CsTlF3 [Fm-3m]
functional: r2SCAN+rVV10
formation energy: -2.48 eV per atom

Co2NbGe [Fm-3m]
functional: DFT-r2SCAN
density: 8.99 g/cm³
energy above competing phases: 186 meV/atom
cohesive energy: 5.12 eV/atom
states at Fermi level: 0.30 per eV per atom

indium bismuthide [P4/nmm]
functional: RPBE
remark: on (001)
potential of zero charge in RPBE: -0.59 V
double layer's capacitance in RPBE: 18.7 μF/cm²

Ba2Sr2Cu2MgScO5TeSeF [P4/nmm]
functional: HSE06+D3
formation energy: -2.57 eV per atom

Na6(BO4)(BO3) [Pc], (102)-oriented surface
functional: DFT-r2SCAN
surface energy: 0.53 J/m²

Ba2CdSeO6 [Fm-3m]
functional: DFT-r2SCAN
magnetic moment: 0.00 μB per atom

La2Pd12P7 [P-6]
functional: r2SCAN+rVV10
calculated band gap: 0.00 eV

Sr2GaPbN [P2_1/m]
functional: r2SCAN+rVV10
density: 6.01 g/cm³
energy above competing phases: 2 meV/atom
cohesive energy: 3.71 eV/atom
states at Fermi level: 0.10 per eV per atom

Ag2CdSnTe3S [Cm]
functional: r2SCAN+rVV10
calculated band gap: 0.24 eV

Sr10Ce2Cu3O6N6 [C2/m]
functional: DFT-r2SCAN
volume: 17.3 Å³ per atom

Cu2Au4Al3 [Imm2]
functional: DFT-r2SCAN
volume: 15.1 Å³ per atom

Cs3BiO [P3_1], (0001)-oriented surface
functional: r2SCAN+rVV10
remark: may be polar
surface energy: 0.24 J/m²

PdW4S8 [P63mc]
functional: DFT-r2SCAN
density: 7.48 g/cm³
energy above competing phases: 84 meV/atom
cohesive energy: 5.34 eV/atom

Sm5Pt2Sb [I4/mcm]
functional: DFT-r2SCAN
remark: 4f moments left out
magnetic moment: 0.00 μB per atom

LuY4Co4Al3 [Cmcm], (021) surface
functional: DFT-r2SCAN
surface energy: 1.38 J/m²

K5CuSb2 [R-3m]
functional: r2SCAN+rVV10
magnetic moment: 0.00 μB per atom